Simulation summary

PET-OMat-S (machine-learned potential) predicts that rhombohedral GeSiSn₂ in R3m has a Hill shear modulus of 23.20 GPa, a VRH-averaged elastic modulus E of 59.09 GPa, a C11 of 70.28 GPa, a C12 of 26.42 GPa, a C13 of 27.47 GPa and a C33 of 91.36 GPa. PET-MAD-S 1.6 (machine-learned potential) gives NbMo2Al in Ama2 a Hill shear modulus of 109.3 GPa, a VRH-averaged elastic modulus E of 271.9 GPa and a polycrystalline Poisson's ratio ν (Hill average) of 0.243.